optPBE-vdW run on ordered Ga1.5Al1.5N2P (P3m1, trigonal) finished: density of states within about 0.4 eV of the Fermi level = 0.056 states/eV per atom
HSE06 hybrid DFT run on MnCoGe (P31m, trigonal), V_Ge^× defect (next to 6 Co and 3 Mn), calculated in a cell of 27 atoms finished: density of states within about 0.4 eV of the Fermi level = 0.181 states/eV per atom, spin polarisation near the Fermi level = 45.10 %, net spin moment of the cell = 46 μB, largest spin moment on one atom = 3.859 μB